Computed values

DFT-PBEsol gives GaScAl2N4 (R-3m) a lattice thermal conductivity (κ$_{xx}$ + κ$_{yy}$ + κ$_{zz}$)/3 at 300 K of 11.20 W m⁻¹ K⁻¹, an in-plane (⊥ c) lattice thermal conductivity at 300 K of 13.44 W m⁻¹ K⁻¹, a lattice thermal conductivity parallel to c (300 K) of 6.726 W m⁻¹ K⁻¹ and an average lattice thermal conductivity of the isotopically pure crystal at 300 K of 11.24 W m⁻¹ K⁻¹.